compound & theory & remark & result \\
\hline
GaSb(100) [F-43m]/SrS$_{2}$(001) [I4/mcm] heterojunction & r²SCAN+rVV10 with HSE06 band edges & - & valence band lineup (GaSb measured from SrS$_{2}$) 0.620 eV; conduction band lineup (GaSb measured from SrS$_{2}$) -1.14 eV \\
R-3c AlF3(10-14) on I-42d CuInSe2(110) & r²SCAN+rVV10 with HSE06 band edges & - & valence band lineup (AlF$_{3}$ measured from CuInSe$_{2}$) -6.91 eV; conduction band lineup (AlF$_{3}$ measured from CuInSe$_{2}$) 3.09 eV \\
AgGaSe$_{2}$(101) [I-42d]/InGaO$_{3}$(11-20) [P6$_{3}$/mmc] heterojunction & r²SCAN+rVV10 with HSE06 band edges & - & valence band lineup (AgGaSe$_{2}$ measured from InGaO$_{3}$) 2.34 eV; conduction band lineup (AgGaSe$_{2}$ measured from InGaO$_{3}$) 0.429 eV \\
C(110) [Fd-3m]/InP(110) [F-43m] heterojunction & r²SCAN+rVV10 with HSE06 band edges & - & valence band lineup (C measured from InP) 0.160 eV; conduction band lineup (C measured from InP) 4.08 eV \\
I-42m Cu2ZnGeSe4(101) on R3m MoS2(0001) & r²SCAN+rVV10 with HSE06 band edges & - & valence band lineup (Cu$_{2}$ZnGeSe$_{4}$ measured from MoS$_{2}$) -0.0713 eV; conduction band lineup (Cu$_{2}$ZnGeSe$_{4}$ measured from MoS$_{2}$) -0.687 eV \\
RuAs$_{2}$(101) [Pnnm]/Cs$_{2}$P$_{3}$(111) [Fmmm] heterojunction & r²SCAN+rVV10 with HSE06 band edges & - & valence band lineup (RuAs$_{2}$ measured from Cs$_{2}$P$_{3}$) 0.119 eV; conduction band lineup (RuAs$_{2}$ measured from Cs$_{2}$P$_{3}$) -0.272 eV \\
PdS$_{2}$(001) [Pbca]/BaSnO$_{3}$(110) [Pm-3m] heterojunction & r²SCAN+rVV10 with HSE06 band edges & - & valence band lineup (PdS$_{2}$ measured from BaSnO$_{3}$) 2.51 eV; conduction band lineup (PdS$_{2}$ measured from BaSnO$_{3}$) 0.829 eV \\
MgO(100) [Fm-3m]/RbLuO$_{2}$(0001) [R-3m] heterojunction & r²SCAN+rVV10 with HSE06 band edges & - & valence band lineup (MgO measured from RbLuO$_{2}$) -3.84 eV; conduction band lineup (MgO measured from RbLuO$_{2}$) -2.31 eV \\
HfS$_{3}$(001) [P2$_{1}$/m]/MgS(100) [Fm-3m] heterojunction, coincidence cell 2 & r²SCAN+rVV10 with HSE06 band edges & - & valence band lineup (HfS$_{3}$ measured from MgS) -1.11 eV; conduction band lineup (HfS$_{3}$ measured from MgS) -3.01 eV \\
GaSb(111)A [F-43m]/MoSe$_{2}$(0001) [P6$_{3}$/mmc] heterojunction & r²SCAN+rVV10 with HSE06 band edges & - & valence band lineup (GaSb measured from MoSe$_{2}$) 1.14 eV; conduction band lineup (GaSb measured from MoSe$_{2}$) 0.355 eV \\
Pnma BeAl2O4(010) on Fm-3m LiI(110), fit 2 & r²SCAN+rVV10 with HSE06 band edges & - & valence band lineup (BeAl$_{2}$O$_{4}$ measured from LiI) -2.78 eV; conduction band lineup (BeAl$_{2}$O$_{4}$ measured from LiI) 0.663 eV \\
MgI$_{2}$(0001) [P-3m1]/PbS(111) [Fm-3m] heterojunction & r²SCAN+rVV10 with HSE06 band edges & - & valence band lineup (MgI$_{2}$ measured from PbS) -2.89 eV; conduction band lineup (MgI$_{2}$ measured from PbS) 0.801 eV \\
BN(0001) [P6$_{3}$/mmc]/GaN(0001)A [P6$_{3}$mc] heterojunction & r²SCAN+rVV10 with HSE06 band edges & - & valence band lineup (BN measured from GaN) 2.20 eV; conduction band lineup (BN measured from GaN) 4.51 eV \\
Pnma NaMgF3(010) on Cmcm Ta3N5(110) & r²SCAN+rVV10 with HSE06 band edges & - & valence band lineup (NaMgF$_{3}$ measured from Ta$_{3}$N$_{5}$) -4.53 eV; conduction band lineup (NaMgF$_{3}$ measured from Ta$_{3}$N$_{5}$) 2.84 eV \\
Sn$_{2}$S$_{3}$(001) [Pnma]/ZrO$_{2}$(001) [P4$_{2}$/nmc] heterojunction & r²SCAN+rVV10 with HSE06 band edges & - & valence band lineup (Sn$_{2}$S$_{3}$ measured from ZrO$_{2}$) 3.17 eV; conduction band lineup (Sn$_{2}$S$_{3}$ measured from ZrO$_{2}$) -1.30 eV \\
Cmcm Ta3N5(001) on P63/mmc GaSe(0001) & r²SCAN+rVV10 with HSE06 band edges & - & valence band lineup (Ta$_{3}$N$_{5}$ measured from GaSe) 0.359 eV; conduction band lineup (Ta$_{3}$N$_{5}$ measured from GaSe) 0.800 eV \\
HfO$_{2}$(001) [P4$_{2}$/nmc]/TaON(100) [P2$_{1}$/c] heterojunction & r²SCAN+rVV10 with HSE06 band edges & - & valence band lineup (HfO$_{2}$ measured from TaON) -1.79 eV; conduction band lineup (HfO$_{2}$ measured from TaON) 1.44 eV \\
BiInO$_{3}$(110) [Pna2$_{1}$]/CaHBr(001) [P4/nmm] heterojunction & r²SCAN+rVV10 with HSE06 band edges & - & valence band lineup (BiInO$_{3}$ measured from CaHBr) 1.34 eV; conduction band lineup (BiInO$_{3}$ measured from CaHBr) 0.0201 eV \\
P(010) [Cmce]/BeF$_{2}$(10-11) [P3$_{1}$21] heterojunction & r²SCAN+rVV10 with HSE06 band edges & - & valence band lineup (P measured from BeF$_{2}$) 7.78 eV; conduction band lineup (P measured from BeF$_{2}$) -2.90 eV \\
ZrO$_{2}$(111) [P2$_{1}$/c]/AgYTe$_{2}$(100) [P-42$_{1}$m] heterojunction & r²SCAN+rVV10 with HSE06 band edges & - & valence band lineup (ZrO$_{2}$ measured from AgYTe$_{2}$) -3.40 eV; conduction band lineup (ZrO$_{2}$ measured from AgYTe$_{2}$) 0.365 eV \\
BiVO$_{4}$(010) [C2/c]/Lu$_{2}$O$_{3}$(100) [Ia-3] heterojunction & r²SCAN+rVV10 with HSE06 band edges & - & valence band lineup (BiVO$_{4}$ measured from Lu$_{2}$O$_{3}$) -0.141 eV; conduction band lineup (BiVO$_{4}$ measured from Lu$_{2}$O$_{3}$) -2.72 eV \\
SrZrO$_{3}$(110) [Pm-3m]/MgWO$_{4}$(110) [P2/c] heterojunction & r²SCAN+rVV10 with HSE06 band edges & - & valence band lineup (SrZrO$_{3}$ measured from MgWO$_{4}$) 0.947 eV; conduction band lineup (SrZrO$_{3}$ measured from MgWO$_{4}$) 0.982 eV \\
NaHoS$_{2}$(10-14) [R-3m]/CuInS$_{2}$(110) [I-42d] heterojunction, coincidence cell 2 & r²SCAN+rVV10 with HSE06 band edges & 4f levels left out & valence band lineup (NaHoS$_{2}$ measured from CuInS$_{2}$) -1.34 eV; conduction band lineup (NaHoS$_{2}$ measured from CuInS$_{2}$) 0.581 eV \\
Pnma Ca2Si(100) on R-3 ZnGeO3(0001) & r²SCAN+rVV10 with HSE06 band edges & - & valence band lineup (Ca$_{2}$Si measured from ZnGeO$_{3}$) 4.14 eV; conduction band lineup (Ca$_{2}$Si measured from ZnGeO$_{3}$) 0.357 eV \\
RbCl(110) [Fm-3m]/SrAl$_{4}$O$_{7}$(001) [C2/c] heterojunction & r²SCAN+rVV10 with HSE06 band edges & - & valence band lineup (RbCl measured from SrAl$_{4}$O$_{7}$) -1.20 eV; conduction band lineup (RbCl measured from SrAl$_{4}$O$_{7}$) -0.497 eV \\
F-43m LiAlSi(100) on Fd-3m Si(100) & r²SCAN+rVV10 with HSE06 band edges & - & valence band lineup (LiAlSi measured from Si) 0.269 eV; conduction band lineup (LiAlSi measured from Si) -0.384 eV \\
MoS$_{2}$(0001) [R3m]/CaF$_{2}$(111) [Fm-3m] heterojunction & r²SCAN+rVV10 with HSE06 band edges & - & valence band lineup (MoS$_{2}$ measured from CaF$_{2}$) 3.79 eV; conduction band lineup (MoS$_{2}$ measured from CaF$_{2}$) -4.29 eV \\
Cu$_{2}$HgSiTe$_{4}$(110) [I-42m]/SrF$_{2}$(111) [Fm-3m] heterojunction & r²SCAN+rVV10 with HSE06 band edges & - & valence band lineup (Cu$_{2}$HgSiTe$_{4}$ measured from SrF$_{2}$) 5.09 eV; conduction band lineup (Cu$_{2}$HgSiTe$_{4}$ measured from SrF$_{2}$) -3.29 eV \\
P21 HfZrO4(001) [ferroelectric hafnia (100)] on P42/mnm MnF2(100) & r²SCAN+rVV10 with HSE06 band edges & - & valence band lineup (HfZrO$_{4}$ measured from MnF$_{2}$) -1.49 eV; conduction band lineup (HfZrO$_{4}$ measured from MnF$_{2}$) -0.590 eV \\
CdZnTe$_{2}$(100) [P-4m2] [zincblende (110)]/Cu$_{3}$VS$_{4}$(110) [P-43m] heterojunction & r²SCAN+rVV10 with HSE06 band edges & - & valence band lineup (CdZnTe$_{2}$ measured from Cu$_{3}$VS$_{4}$) 0.332 eV; conduction band lineup (CdZnTe$_{2}$ measured from Cu$_{3}$VS$_{4}$) -0.141 eV \\
F-43m CdTe(110) on P-3m1 HfSe2(0001) & r²SCAN+rVV10 with HSE06 band edges & - & valence band lineup (CdTe measured from HfSe$_{2}$) 0.373 eV; conduction band lineup (CdTe measured from HfSe$_{2}$) 0.666 eV \\
LiI(110) [Fm-3m]/Lu$_{2}$O$_{3}$(110) [Ia-3] heterojunction & r²SCAN+rVV10 with HSE06 band edges & - & valence band lineup (LiI measured from Lu$_{2}$O$_{3}$) 1.20 eV; conduction band lineup (LiI measured from Lu$_{2}$O$_{3}$) 0.446 eV \\